Within r2SCAN, C on O's site with added H near the interface of amorphous HfO2 on amorphous InGaZnO4 (0.9 Å into the amorphous InGaZnO4 from interface 1) (remark: one site in one model; includes a wider rearrangement of the stack; an unsure charge correction; not checked against measurements) is found to have a binding energy of H relative to a free H atom (positive if bound), charge state +4 before and after binding of 2.18 eV, a binding energy of H relative to a free H atom (positive if bound), charge state +3 before and after binding of 4.07 eV and a detachment energy of hydrogen as a free atom when the Fermi level lies at the conduction band edge of amorphous InGaZnO$_{4}$ of 3.15 eV.

Within rev-vdW-DF2//r2SCAN+rVV10, the etch reaction MnCl2(s) + 2 H(Me2amd)(g) → Mn(Me2amd)2(g) + 2 HCl(g) (Me2amd = N,N'-dimethylacetamidinate) of bulk crystalline MnCl$_{2}$ (space group R-3m) (remark: only r2SCAN+rVV10 has a lab check's verdict) is found to have a total reaction energy per atom removed of 2.91 eV.

Within r2SCAN+rVV10//rev-vdW-DF2, the reaction 5 TiI4(g) + 23 SiH3N(CH3)2(g) → Ti5Si3(s) + 23 CH3NCH2(g) + 20 SiH3I(g) + 16 H2(g) (remark: this method missed its lab check, putting depositions too far uphill) is found to have an electronic energy change of the reaction, ΔE of 40.40 eV, a Gibbs free energy of reaction at 200 °C and 1 bar partial pressure of each gas of 15.82 eV, a Gibbs free energy of reaction at 300 °C and 1 bar partial pressure of each gas of 11.64 eV and a Gibbs free energy of reaction at 400 °C and 1 bar partial pressure of each gas of 7.43 eV.

Si-O bond breaking by acid hydrolysis (H$_{3}$O⁺, aqueous) in the Si(OSiH$_{3}$)F$_{2}$-OSiH$_{3}$ cluster model of SiO$_{2}$ (no additional explicit waters, 1 M etchant, associative pathway) was studied in ωB97M-V/SMD//B3LYP-D4 (remark: this method missed its lab check; with so few waters the separated reactants lie too high, so the etchant seems too reactive), where its first transition-state free energy with respect to infinitely separated reactants (silicon–oxygen bond formation and hydrogen transfer, 25 °C) equals 102.4 kJ mol⁻¹, its relative Gibbs energy of the intermediate adduct (25 °C, separated reactants taken as zero) equals 68.7 kJ mol⁻¹, its ΔG$_{TS2}$ (Si-O breaking + H transfer, T = 25 °C, relative to the free reactants) equals 97.9 kJ mol⁻¹ and its G(product complex) − G(separated reactants) at 25 °C equals 50.6 kJ mol⁻¹.